First-principles data

monoclinic ordered Bi2S0.5Te2.5 (Cm, No. 8) by PBEsol+D3(BJ) (remark: doubtful: it includes the strain energy of another functional's geometry) => formation energy -0.23 eV per atom
Al4PAsSb2 (Amm2) by DD-r²SCANH => calculated widest gap near the Fermi level 1.486 eV, calculated gap between filled and empty levels 1.486 eV
titanium monoselenide, (11-20) film, ~8 Å thick by HISS (remark: doubtful: this k-mesh is coarse for a metal) => work function 3.61 eV
orthorhombic Hf2TiMoN2 (Amm2, No. 38), substitutional S on the N site (S_N) (next to 4 Hf, 1 Mo and 1 Ti), 1 in every 8 substituted by MS-PBEl (remark: doubtful: it includes the strain energy of another functional's geometry) => substitution energy 2.41 eV
rhombohedral Sr3Au2 (R-3, No. 148), substitutional Ga on the Au site (Ga_Au), 1 in every 12 substituted by PET-MAD-S 1.6 (machine-learned potential) => substitution energy 0.88 eV
monoclinic Rb2KNaPb4Sb4 (Cm, No. 8) by PBEsol => calculated band gap 0.19 eV
triclinic BaBi2F12 (P-1, No. 2), sheet, 2-layer-thick film by rVV10 => cleavage energy 0.31 J/m²
trigonal Zr2N (10-10) surface (P-3m1, No. 164), slab thickness = 11.3 Å by LDA => work function 2.50 eV
trigonal Zr6RhAs2 (P31m, No. 157), neutral vacant Zr site (Va_Zr) (14-fold site), relative to the pure elements, supercell of 27 atoms by HSE06 (remark: doubtful: it includes the strain energy of another functional's geometry) => formation energy 2.70 eV
monoclinic Pd6ZnIn5 (010) surface (C2/m, No. 12), slab thickness = 13.7 Å by HSE06 (remark: doubtful) => work function 4.49 eV
orthorhombic Ti2Zn5Sn (Pbam, No. 55), substitutional Zr on the Ti site (Zr_Ti), 1 in every 8 substituted by PBEsol => substitution energy -0.29 eV
tetragonal Hf2TaSi2 (P4/mbm, No. 127) by rMS-RPBEl => density of states within about 0.2 eV of the Fermi level 0.366 states/eV per atom
Sc6RuP2 (P31m) by HSE06 => density of states within about 0.4 eV of the Fermi level 0.771 states/eV per atom
PdNi4, (110) film, t_film ≈ 8 Å, surface ∥ parent {210}_cubic, outermost Ni → Pt by MS-B86bl => work function 4.80 eV
hexagonal LiBa2AgP2 (P-6m2, No. 187) by SevenNet-0+D3(BJ) (machine-learned potential) => volume 25.2 Å³ per atom
monoclinic Mo2SSe2Te (C2/m, No. 12), sheet, 1L by LDA (remark: doubtful) => electron affinity 3.76 eV
CaZr5N6 (C2/m) by PBEsol (remark: without LO-TO splitting) => highest zone-center phonon 552 cm⁻¹
trigonal Li2H6PtO6 (P-3, No. 147), sheet, 1L by TASK => electron affinity 0.82 eV
Y2ScGe2 (P4/mbm) by SevenNet-0 (machine-learned potential) => volume 23.3 Å³ per atom
Hf2TiV2Se10 (P-3m1) by TM => density of states within about 0.4 eV of the Fermi level 0.454 states/eV per atom, spin polarisation near the Fermi level 60.10 %, largest spin moment on one atom 1.357 μB
trigonal Hf2ZrSiC4 (P3m1, No. 156) by HSE12s => calculated band gap 1.77 eV
tetragonal CaRh2Si2 (I4/mmm, No. 139) by r2SCAN => density of states within about 0.2 eV of the Fermi level 0.295 states/eV per atom
tetragonal Ta3W4Cr (P4/mmm, No. 123) by r²SCAN-L => density of states within about 0.2 eV of the Fermi level 0.512 states/eV per atom
monoclinic PdAuAg4 (100) surface (C2/m, No. 12), slab thickness = 4.3 Å by r2SCAN (remark: doubtful) => work function 4.24 eV